DFT results

PBE0-D3(BJ)//ωB97X-D3(BJ) run on the gas-phase ion-pair formation e⁻ + Sb(SH)3 → Sb(SH)2⁺ + SH⁻ + e⁻ (remark: not checked against measurements) finished: thermochemical threshold energy at 0 K = 7.65 eV
TASK on r2SCAN geometries run on C-doped SiGe (F-43m, 8.7×10²⁰ cm⁻³, 3.7% of Si sites substituted), chemically ordered alloy, periodic neutral impurities, r2SCAN lattice of the undoped host, spin-orbit coupling neglected (remark: not checked against measurements) finished: shift on doping of the lowest level into which the conduction band edge splits = -0.084 eV, spectral weight of the lowest level into which the conduction band edge splits = 16 %, shift on doping of the second-lowest level into which the conduction band edge splits = 0.019 eV, spectral weight of the second-lowest level into which the conduction band edge splits = 81 %
scalar-relativistic Hartree-Fock run on single gas-phase pair of neutral Rb and Pt atoms, lowest state found, referenced to the free atoms (remark: not checked against measurements; lacks spin-orbit coupling, which matters here) finished: interaction energy (1.1 Å apart) = 150.4 eV, interaction energy (1.2 Å apart) = 95.81 eV, interaction energy (1.3 Å apart) = 61.54 eV, interaction energy (1.4 Å apart) = 39.63 eV, interaction energy (1.5 Å apart) = 25.46 eV, interaction energy (1.6 Å apart) = 16.29 eV
PBEsol run on MnP-type NiSi in Pnma, Cr dopant on a Ni site (remark: not checked against measurements) finished: change in formation energy at a hydrostatic volume change of -1.5% = 51 meV, change in formation energy at a hydrostatic volume change of +1.5% = -51 meV, change in formation energy at -2% biaxial strain in the (001) plane = -93 meV, change in formation energy at +2% biaxial strain in the (001) plane = 17 meV, change in formation energy at -1% strain under uniaxial stress along [100] = 37 meV, change in formation energy at +1% strain under uniaxial stress along [100] = -40 meV
harmonic transition-state theory on RPBE//rev-vdW-DF2 run on the reaction MoF3* → MoF2* + F* on Si-terminated tetragonal MoSi2(112) (remark: the surface itself rearranges; further bonds break past the saddle) finished: log10 of the backward rate constant in s⁻¹ (300 °C, per site at unit coverages) = 9.0
LAK on r2SCAN geometries run on amorphous 3:2:1 indium-gallium-zinc oxide, In atom (bonded to 5 O; to 6 O without the defect; 2.85 Å from the defect) at interstitial H (charge +1; as a hydroxyl; nearest metals Zn at 2.4 Å, Ga at 2.5 Å, In at 2.6 Å, In at 2.9 Å and Ga at 3.0 Å) (remark: such values missed their lab check, which had only other elements; a learned potential made the glass) finished: quadrupole coupling C_Q of ¹¹⁵In = 189 MHz
rev-vdW-DF2//r2SCAN+rVV10 run on HNiPr2 adsorbed on silanol-terminated α-cristobalite SiO2(101), 4.9 single (non-geminal) silanols per nm², molecularly adsorbed at 0.61 per nm² (remark: the same calculation in r2SCAN+rVV10 missed its lab check) finished: adsorption energy (negative if bound) = -0.95 eV
harmonic transition-state theory on RPBE//rev-vdW-DF2 run on the reaction CCCC* → CCC* + C* on Si-terminated MnP-type RhSi(011) (axes b < a < c) finished: log10 of the forward rate constant in s⁻¹ (200 °C) = -10.9, log10 of the forward rate constant in s⁻¹ (300 °C) = -6.9, log10 of the forward rate constant in s⁻¹ (400 °C) = -4.0, log10 of the backward rate constant in s⁻¹ (300 °C, per site at unit coverages) = 5.6
r2SCAN-D4/SMD//B3LYP-D4 run on aqueous cleavage of the Ge-N bond of Ge(OH)3-NHGeH3 (a cluster model of germanium oxynitride) by HF2⁻, 3 extra explicit H2O, [etchant] = 1 M, associative pathway (remark: this method missed its lab check; the change with temperature is unreliable) finished: log10 of the Eyring rate per bond in s⁻¹ (80 °C, 1 mol/L of etchant) = 7.9
r²SCAN run on rhombohedral perovskite AlLaO3, complex of a H interstitial and a H interstitial, most favourable atomic arrangement for each defect charge (remark: rough, as the host's stress is far from linear; not checked against measurements) finished: lowest principal value of the elastic dipole (positive if it expands the crystal) (charge 0) = 2.9 eV, middle principal value of the elastic dipole (positive if it expands the crystal) (charge 0) = 11.7 eV, highest principal value of the elastic dipole (positive if it expands the crystal) (charge 0) = 15.6 eV
ωB97M-V//ωB97X-D3(BJ) run on the gas-phase dissociative electron attachment e⁻ + AlCl2(NEtMe) → AlCl(NEtMe)⁻ + Cl (remark: not checked against measurements) finished: thermochemical threshold energy at 0 K = 3.34 eV
CCSD(T)//ωB97X-D3(BJ) run on gas-phase DEA reaction FCO + e⁻ → CF⁻ + O (remark: not checked against measurements) finished: thermochemical threshold energy at 0 K = 6.38 eV